Computed values

| compound | symmetry | functional | result |
|---|---|---|---|
| tetragonal LaMg2GaGe | I4mm | r²SCAN | closest Ga–Ge contact distance 2.50 Å; closest Mg–Ga contact distance 2.74 Å; closest La–Ge contact distance 3.34 Å |
| HoNiGe | Pnma | r²SCAN | closest Ni–Ge contact distance 2.43 Å; closest Ho–Ni contact distance 2.88 Å |